With WC, we obtain for orthorhombic InPt2Y2 (Immm, #71) a calculated band gap of 0.00 eV.
With DFT-PBEsol, we obtain for orthorhombic AlAsGa3Sb3 (Pmm2, #25) a calculated band gap of 0.20 eV.
With evGW@r2SCAN, we obtain for monoclinic BaO8P2Si (C2/m, #12) (at 1.5 GPa) a calculated band gap of 8.91 eV.
Calculations on orthorhombic InNi2Sn5Sr2 (Amm2, #38) with HSEsol yield a calculated band gap of 0.00 eV.
Calculations on trigonal AsIn2N (P3m1, #156) (+3% biaxial strain in the (10-10) plane) with DFT-HSE06 yield a calculated band gap of 0.00 eV.
Calculations on tetragonal Ca2GaIrN (P4/mmm, #123) with HISS yield a calculated band gap of 0.00 eV.
With LAK, we obtain for cubic HfV4W (F-43m, #216) a calculated band gap of 0.00 eV.
With DFT-HSE06, we obtain for Pt2Mo-type Ni2V (+0.8% biaxial strain in the (010) plane) a calculated band gap of 0.00 eV.
With DD-PBE0, we obtain for NaN3 (R-3m) a calculated band gap of 7.71 eV.
Calculations on monoclinic AlB2GaInN5 (Cm, #8) (-2.4% biaxial strain in the (001) plane) with rMGGAC (remark: doubtful: the run may have ended in a false, metastable or unconverged electronic or spin state) yield a calculated band gap of 2.38 eV.
With WC, we obtain for orthorhombic MgS (Pmmn, #59) (on the lattice of MgSe) a calculated band gap of 2.70 eV.
With DFT-r2SCAN, we obtain for MgCd4Se2Te3 (R3m) a calculated band gap of 0.83 eV.
With AM05, we obtain for cubic Cu6In2N (Fm-3m, #225) a calculated band gap of 0.00 eV.
With DFT-r2SCAN, we obtain for triclinic La3S8Y (P1, #1) a calculated band gap of 2.14 eV.
Calculations on orthorhombic GeHf2O8Pb (Cmm2, #35) with DFT-PBEsol yield a calculated band gap of 1.27 eV.
With DFT-PBEsol, we obtain for Ni5AgSn2 (Amm2) a calculated band gap of 0.00 eV.